First-principles data

PBE0-D3(BJ)/SMD//B3LYP-D4 predicts that AcOOH-mediated oxidation of the silicon model compound Si(OH)3–SiH2F at its Si–Si bond in water (explicit solvation by 3 extra waters, 1 molar etchant, oxidation in more than one elementary step) (remark: this method missed its lab check; the change with temperature is unreliable; a lower path may exist) has a lg(k/s⁻¹) per bond from Eyring theory at 80 °C and c(etchant) = 1 mol/L of 4.1.

LC-ωPBE-D3(BJ)/SMD//B3LYP-D4 gives the aqueous cleavage of the Si-O bond of SiF2-O in the ring SiF2O(SiH2O) (a cluster model of strained SiO2) by F⁻ (associative pathway, 3 additional explicit waters, etchant concentration 1 mol/L) (remark: this method missed its lab check; the change with temperature is unreliable; rough, as its top isn't a saddle) a lg(k/s⁻¹) per bond from Eyring theory at 80 °C and c(etchant) = 1 mol/L of 6.0.

r²SCAN-D4/SMD//B3LYP-D4 predicts that the aqueous cleavage of the Ta-O bond of TaO(OH)2-OTaO(OH)2 (a cluster model of Ta2O5) by H3PO4 (6 further explicit waters, etchant at 1 mol/L, a path on which the metal first binds the new group) (remark: this method missed its lab check; the change with temperature is unreliable; the metal has fewer neighbors than in many solids, so may react far more easily than its film; the metal may hold too few waters; ωB97M-V's barriers on metals are below measured ones; forms with a further bridge, which can be much lower, were left out) has a lg(k/s⁻¹) per bond from Eyring theory at 80 °C and c(etchant) = 1 mol/L of 3.2 and a lg(k/s⁻¹) per bond from Eyring theory at 160 °C and c(etchant) = 1 mol/L of 4.9.

LC-ωPBE-D3(BJ)/SMD//B3LYP-D4 predicts that the aqueous SiF3-OSi(OH)3 + H3PO4 reaction (Si–O cleavage, SiO2 cluster model) (1 further explicit water, etchant at 1 mol/L, associative path) (remark: this method missed its lab check; the change with temperature is unreliable) has a lg(k/s⁻¹) per bond from Eyring theory at 80 °C and c(etchant) = 1 mol/L of 4.6 and a lg(k/s⁻¹) per bond from Eyring theory at 160 °C and c(etchant) = 1 mol/L of 4.2.

PBE0-D3(BJ)/SMD//B3LYP-D4 gives Si-Ge bond breaking by NH2O⁻(aq) in SiGe modeled as a Si(OH)3-GeH3 cluster (associative pathway, 3 additional explicit waters, etchant concentration 1 mol/L) (remark: this method missed its lab check; the change with temperature is unreliable; ωB97M-V's barriers for Ge and SiGe are far above those from measured etch rates) a lg(k/s⁻¹) per bond from Eyring theory at 80 °C and c(etchant) = 1 mol/L of 5.7.

PBE0-D3(BJ)/SMD//B3LYP-D4 predicts that the Ge(GeH3)3-GeH3/H2O etch reaction (germanium cluster model, Ge-Ge bond breaking, NH3-assisted, aqueous) (with 3 extra water molecules treated explicitly, 1 mol L⁻¹ etchant, direct pathway involving no adduct) (remark: this method missed its lab check; the change with temperature is unreliable; ωB97M-V's barriers for Ge and SiGe are far above those from measured etch rates) has a lg(k/s⁻¹) per bond from Eyring theory at 80 °C and c(etchant) = 1 mol/L of -9.5.

PBE0-D3(BJ)/SMD//B3LYP-D4 predicts that the cleavage by aqueous H3PO4 of the Hf–N bond in a Hf(OH)3-NHHf(OH)3 cluster modeling the oxidized surface of hafnium nitride (explicit solvation by 3 further H2O, 1 mol dm⁻³ etchant, mechanism in which the metal first coordinates the new ligand) (remark: this method missed its lab check; the change with temperature is unreliable; another path, with a much lower barrier, may be taken instead; rough, as its top isn't a saddle; the metal has fewer neighbors than in many solids, so may react far more easily than its film; the metal may hold too few waters; ωB97M-V's barriers on metals are below measured ones; forms with a further bridge, which can be much lower, were left out) has a lg(k/s⁻¹) per bond from Eyring theory at 80 °C and c(etchant) = 1 mol/L of 4.4 and a lg(k/s⁻¹) per bond from Eyring theory at 160 °C and c(etchant) = 1 mol/L of 6.3.

ωB97M-V/C-PCM//B3LYP-D4 predicts that the aqueous reaction Hf(OH)3-OSi(OH)3 + H3PO4 (Hf–O cleavage, Hf silicate cluster model) (explicit solvation by 3 further H2O, 1 mol dm⁻³ etchant, mechanism in which the metal first coordinates the new ligand) (remark: this method missed its lab check; the metal has fewer neighbors than in many solids, so may react far more easily than its film; the metal may hold too few waters; ωB97M-V's barriers on metals are below measured ones; forms with a further bridge, which can be much lower, were left out) has a lg(k/s⁻¹) per bond from Eyring theory at 25 °C and c(etchant) = 1 mol/L of 2.8.

ωB97M-V/C-PCM//B3LYP-D4 predicts that the aqueous cleavage of the Si-N bond of Si(NH2)(OH)2-NH2 (a cluster model of silicon nitride) by H3PO4 with H3O⁺ (3 further explicit waters, etchant at 1 mol/L, its parts already together, associative path) (remark: this method missed its lab check; the change with temperature is unreliable; ωB97M-V's Si-N barriers are far below those from measured etch rates) has a log10(k_Eyring/s⁻¹) per bond at 80 °C with 1 mol/L pre-associated etchant of 8.8 and a log10(k_Eyring/s⁻¹) per bond at 160 °C with 1 mol/L pre-associated etchant of 9.8.

PBE0-D3(BJ)/SMD//B3LYP-D4 gives the aqueous cleavage of the Si-O bond of Si(OH)3-OAs(OH)2 (a cluster model of arsenic-doped oxide) by H3PO4 with H3O⁺ (reactants plus 3 explicit H2O, preformed etchant complex conc. 1 M, associative mechanism) (remark: this method missed its lab check; the change with temperature is unreliable) a log10(k_Eyring/s⁻¹) per bond at 80 °C with 1 mol/L pre-associated etchant of 3.3 and a log10(k_Eyring/s⁻¹) per bond at 160 °C with 1 mol/L pre-associated etchant of 3.0.

LC-ωPBE-D3(BJ)/SMD//B3LYP-D4 predicts that the wet chemical oxidation of the In-Sb bond in InSb (cluster model In(OH)2(H2O)-SbH2) by aqueous H2O2 (explicit solvation by 3 extra waters, 1 molar etchant, oxidation in more than one elementary step) (remark: this method missed its lab check; the metal has fewer neighbors than in many solids, so may react far more easily than its film; the metal may hold too few waters; ωB97M-V's barriers on metals are below measured ones) has a lg(k/s⁻¹) per bond from Eyring theory at 25 °C and c(etchant) = 1 mol/L of -10.2.

LC-ωPBE-D3(BJ)/SMD//B3LYP-D4 predicts that the aqueous cleavage of the Sn-O bond of SnF3-OSn(OH)3 (a cluster model of SnO2) by F⁻ (3 further explicit waters, etchant at 1 mol/L, a path on which the metal first binds the new group) (remark: this method missed its lab check; the change with temperature is unreliable; rough, as its top isn't a saddle; the metal has fewer neighbors than in many solids, so may react far more easily than its film; the metal may hold too few waters; ωB97M-V's barriers on metals are below measured ones; forms with a further bridge, which can be much lower, were left out) has a lg(k/s⁻¹) per bond from Eyring theory at 80 °C and c(etchant) = 1 mol/L of 0.9.

PBE0-D3(BJ)/SMD//B3LYP-D4 gives aqueous-phase OH⁻ attack cleaving the Sn–N linkage of the Sn(OH)3-NHSn(OH)3 cluster representing an oxidized tin nitride surface (3 more waters included explicitly, 1 mol dm⁻³ etchant, proceeds by hydrolysis) (remark: this method missed its lab check; the change with temperature is unreliable; the metal has fewer neighbors than in many solids, so may react far more easily than its film; the metal may hold too few waters; ωB97M-V's barriers on metals are below measured ones; forms with a further bridge, which can be much lower, were left out) a lg(k/s⁻¹) per bond from Eyring theory at 80 °C and c(etchant) = 1 mol/L of 3.7.

r²SCAN-D4/SMD//B3LYP-D4 predicts that the aqueous Ga(OH)2(H2O)-PH2 + H3PO4 reaction (Ga–P cleavage, GaP cluster model) (without additional explicit water molecules, etchant 1 mol L⁻¹, route in which the metal binds the incoming group first) (remark: this method missed its lab check; the change with temperature is unreliable; the metal has fewer neighbors than in many solids, so may react far more easily than its film; the metal may hold too few waters; ωB97M-V's barriers on metals are below measured ones) has a lg(k/s⁻¹) per bond from Eyring theory at 80 °C and c(etchant) = 1 mol/L of 6.3 and a lg(k/s⁻¹) per bond from Eyring theory at 160 °C and c(etchant) = 1 mol/L of 7.5.

ωB97M-V/C-PCM//B3LYP-D4 gives the aqueous-phase hydrolysis of the Si-O linkage by H3O⁺ in the SiF3-OSiH3 cluster representing SiO2 (associative pathway, 4 additional explicit waters, etchant concentration 1 mol/L) (remark: this method missed its lab check; the change with temperature is unreliable; probably too high, as the hydronium must stay beside the bond) a lg(k/s⁻¹) per bond from Eyring theory at 80 °C and c(etchant) = 1 mol/L of 1.2 and a lg(k/s⁻¹) per bond from Eyring theory at 160 °C and c(etchant) = 1 mol/L of 1.6.

LC-ωPBE-D3(BJ)/SMD//B3LYP-D4 gives W–O bond cleavage in WO2(OH)-OWO2OH (a cluster model of WO3) by F⁻ in aqueous solution (explicit solvation by 2 further H2O, 1 mol dm⁻³ etchant, mechanism in which the metal first coordinates the new ligand) (remark: this method missed its lab check; the change with temperature is unreliable; the metal has fewer neighbors than in many solids, so may react far more easily than its film; the metal may hold too few waters; ωB97M-V's barriers on metals are below measured ones; forms with a further bridge, which can be much lower, were left out) a lg(k/s⁻¹) per bond from Eyring theory at 80 °C and c(etchant) = 1 mol/L of 7.5.